## zinc-blende gallium arsenide in F4̄3m, H interstitial, charge +1, defect conc. 1E20 cm-3, w/o free-carrier scattering
HSE06 (partly with r2SCAN force constants) + T-matrix and Boltzmann transport results
remark: the same calculation in r2SCAN missed its lab check on dopants that give free carriers; the defect's scattering is probably a little low; from a small supercell, whose images affect the defect strongly; rough, as an atom is too loosely held to be harmonic
κ_lat at 300 K with boundary scattering (L = 20 nm): 6.16 W/m·K
κ_lat at 300 K with boundary scattering (L = 100 nm): 12.2 W/m·K
κ_lat at 300 K with boundary scattering (L = 1000 nm): 20.2 W/m·K

## WSi2 in I4/mmm, Au on Si's site, rich limits set by the pure elements or spontaneous vacancies, ignoring other compounds
RPBE on r2SCAN geometries results
remark: not checked against measurements; may not be converged with the cell's size
E_sol(Au), W-rich, μ_Au = E_bulk(Au): 1.95 eV
E_sol(Au), Si-rich, μ_Au = E_bulk(Au): 2.40 eV

## reactant complex (RC) for MoCl₄ + (CH₃)₃CNH₂ → Mo((CH₃)₃CNH)Cl₃ + HCl (protolysis, gas phase), 2S+1 = 3
PBE0-D3(BJ)//ωB97X-D3(BJ) results
remark: not checked against measurements
H(298 K) − ΣH(free reactants, 298 K): -109.0 kJ/mol

## adsorption structure of CF₂ on bare, non-hydroxylated α-Al₂O₃(0001), molecular adsorbate, areal density 0.73 nm⁻²
RPA+rSE@PBEsol//r2SCAN+rVV10 results
remark: not checked against measurements; at best metastable, as a reacted form is lower in r2SCAN+rVV10
adsorbate binding energy E_b (more negative = stronger binding): -1.15 eV

## 4H-SiC(0001̄) with H on all other sites, reaction Al(CH3)3(g) → Al(CH3)2* + CH3* (dissociative adsorption) at two neighbouring top atoms (bare C and bare C), 0.98 nm² surface cell
HSE06-D3(BJ)//r2SCAN+rVV10 results
remark: not checked against measurements; its electronic state is in doubt
adsorption energy prior to reaction, negative for binding: -0.76 eV

## short-circuited TiN(111)/Hf₀.₅Zr₀.₅O₂(001)/TiN(111) capacitor with a polar Pca2_1 film and Ti-terminated electrodes, 8 cation planes thick, ordered alloy, rock-salt TiN strained to fit the film, abrupt single-domain model, polarization counted from cubic fluorite, with 1 O removed for each outermost cation at its top interface
PBEsol on r2SCAN+rVV10 geometries results
remark: not checked against measurements; a band edge is near the Fermi level in r2SCAN+rVV10, so carriers may spill into the film; such voltages were far off in lab checks, mostly with the wrong sign
built-in potential V_bi (n-type Schottky barrier at the top electrode minus that at the bottom, at D = 0): -0.02 V

## SiMe2Cl2 adsorbed on amorphous HfO2 with 6.7 OH per nm², molecular adsorbate, areal density 0.84 nm⁻²
ωB97M-V//r2SCAN+rVV10 results
remark: not checked against measurements; one small patch, and a learned potential made the glass; at best metastable, as a reacted form is lower in r2SCAN+rVV10; a bond of the surface opens
adsorbate binding energy E_b (more negative = stronger binding): -1.10 eV

## Al(CH₃CH(CH₃)O)(CH₃)₂/γ-TiAl(110) (Al termination)
optB88-vdW//rev-vdW-DF2 results
remark: the same calculation in rev-vdW-DF2 missed its lab check on binding energies
harmonic Gibbs free energy of adsorption at 10 Pa and 200 °C: -0.41 eV
harmonic Gibbs free energy of adsorption at 10 Pa and 300 °C: -0.10 eV
harmonic Gibbs free energy of adsorption at 10 Pa and 400 °C: 0.21 eV

## AlMeCl2 adsorbed on Si(100)-(2×1), with one OH and one H on each dimer, and every OH on the same side of the row, molecular adsorbate, areal density 0.85 nm⁻²
RPBE-D3//r2SCAN+rVV10 results
remark: not checked against measurements; counts from the monomer, though the vapour can be largely dimers
adsorbate binding energy E_b (more negative = stronger binding): -1.49 eV

## amorphous In-Ga-Zn oxide (In:Ga:Zn = 1:1:2), O vacancy holding one H (charge 0; as H on metal; the missing O was bonded to 1 In and 2 Zn; nearest metals Zn at 1.8 Å, Zn at 2.2 Å, Zn at 2.8 Å, In at 3.0 Å and Zn at 3.3 Å)
LAK on r2SCAN geometries results
remark: not checked against measurements; a learned potential made the glass; it may ionize in a larger cell; this form is never the stable one in HSE06
RMS field spread σ_B of the whole In, Ga and H EPR hyperfine pattern about its center of gravity: 283.8 mT
standard deviation of the complete electron paramagnetic resonance line shape from hyperfine coupling to all indium, gallium and hydrogen nuclei but the single largest contributor: 98.3 mT
normalized participation ratio of the spin density (~160-atom cell): 0.055

## amorphous In-Ga-Zn oxide (In:Ga:Zn = 1:3:2), O atom (bonded to 2 Ga and 2 Zn; 3.79 Å from the defect) at an O vacancy holding one H (charge -1; as H on metal; the missing O was bonded to 3 Ga; nearest metals Ga at 1.4 Å, In at 2.1 Å, Zn at 2.4 Å, Ga at 3.3 Å and Ga at 3.4 Å)
r2SCAN results
remark: such values missed their lab check; a learned potential made the glass; metals trap two of the electrons, and in HSE06 such forms are almost never as stable as charge +1
¹⁷O QCC (C_Q): -2.36 MHz
quadrupole asymmetry parameter η: 0.58

## a-Ga₂O₃ with interstitial H, sample #2, 180 atoms
HSE06 results
remark: a learned potential made the glass; not checked against measurements; the RPA puts such levels lower in energy
+1/-1 charge-state transition level measured downward from the CBM (each charge at its preferred site, non-hydride configurations excluded at -1): 0.10 eV
E_CBM − ε(+1/-1), each charge state in its own ground-state site: 0.10 eV

## ZnInGaO₄ (indium gallium zinc oxide) in R3m, F interstitial
HSE06 results
nearest-neighbor F-In distance (charge state +1): 2.13 Å
nearest-neighbor F-O distance (charge state 0): 2.06 Å
nearest-neighbor F-Ga distance (charge state -1): 1.97 Å

## Pd_1 on W(110)
RPBE results
remark: the same calculation in r2SCAN+rVV10 missed its lab check on metal adatoms
ΔE_ads from the free atom (negative = exothermic): -4.019 eV

## clean Si(001)-2×1, reaction AsH3(g) → AsH2* + H* (dissociative adsorption; AsH2 goes to the Si atom and H to the Ge atom) at the two atoms of one dimer (bare Si and bare Ge), 2.36 nm² cell
transition-state theory on RPBE//r2SCAN+rVV10 results
remark: r2SCAN+rVV10 missed its lab check on barriers
log₁₀ of the first-order rate constant for reaction from the adsorbed state, in s⁻¹, at 800 °C: 9.7
log₁₀ of the first-order rate constant for reaction from the adsorbed state, in s⁻¹, at 1000 °C: 10.2

## gas-phase EI fragmentation SOI₂ + e⁻ → [SI₂]⁺ + O + 2e⁻
ωB97M-V//ωB97X-D3(BJ) results
remark: not checked against measurements
thermochemical onset at 0 K: 12.50 eV